Calculated properties

SevenNet-0 (machine-learned potential) predicts that CaN6 (space group Fddd) ((100) biaxial strain, ε_∥ = -3.6%, ε_⊥ = 0) has an E_strained − E_unstrained of 10.45 meV atom⁻¹ and an average of the two in-plane principal stresses (tension taken as positive) of -3.629 GPa.
PET-OMat-S (machine-learned potential) gives Co2Pt2Ni3 (space group R-3m) (ε_[1-100] = -2.4%, uniaxial) an E_strained − E_unstrained of 6.552 meV atom⁻¹ and an applied uniaxial stress (σ > 0 for tension) of -7.006 GPa.
r2SCAN gives IrRhSi2 (space group P21/m) (biaxially strained by -1% in the (010) plane) an E_strained − E_unstrained of 2.621 meV atom⁻¹ and an average of the two in-plane principal stresses (tension taken as positive) of -3.196 GPa.
PBEsol gives 2H-SrNiO3 (ε_[1-100] = -1.5%, uniaxial) an E_strained − E_unstrained of 1.357 meV atom⁻¹ and an applied uniaxial stress (σ > 0 for tension) of -2.504 GPa.
EAM (force field) predicts that MgZr2Pt9 (space group P4/mmm) (biaxially strained by -1% in the (110) plane) has an E_strained − E_unstrained of 0.480 meV atom⁻¹ and an average of the two in-plane principal stresses (tension taken as positive) of -0.436 GPa.
r2SCAN gives Na2HgSnS2Te2 (space group Fmm2) (+1.5% [001] uniaxial strain, lateral dimensions fixed) an E_strained − E_unstrained of 0.810 meV atom⁻¹ and an applied uniaxial stress (σ > 0 for tension) of 0.552 GPa.
MACE-MPA-0 (machine-learned potential) predicts that Ga2B5N6P (space group R3m) (+1% biaxial strain in the (0001) plane) has an E_strained − E_unstrained of 2.256 meV atom⁻¹ and an average of the two in-plane principal stresses (tension taken as positive) of 4.427 GPa.
MACE-MPA-0 (machine-learned potential) predicts that Ti2Zr2O (space group P4/mmm) (+1.6% biaxial strain in the (110) plane, other dimensions held) has an E_strained − E_unstrained of 8.238 meV atom⁻¹ and an average of the two in-plane principal stresses (tension taken as positive) of 4.727 GPa.
PBEsol gives Cd4Hg2SeSTe4 (space group C222) (biaxially strained by +0.5% in the (001) plane) an E_strained − E_unstrained of 0.136 meV atom⁻¹ and an average of the two in-plane principal stresses (tension taken as positive) of 0.184 GPa.
EAM (force field) gives W3Mo2 (space group Fmmm) (-0.75% uniaxial strain along [001]) an E_strained − E_unstrained of 1.042 meV atom⁻¹ and an applied uniaxial stress (σ > 0 for tension) of -2.807 GPa.
MACE-MPA-0 (machine-learned potential) gives LaIrAs (space group I41md) (ε_[100] = -4.5%, uniaxial) an E_strained − E_unstrained of 10.61 meV atom⁻¹ and an applied uniaxial stress (σ > 0 for tension) of -3.420 GPa.
SevenNet-0 (machine-learned potential) predicts that TiNb2Ru4Al (space group R-3m) ((0001) biaxial strain, ε_∥ = +2%, ε_⊥ = 0) has an E_strained − E_unstrained of 16.04 meV atom⁻¹ and an average of the two in-plane principal stresses (tension taken as positive) of 8.038 GPa.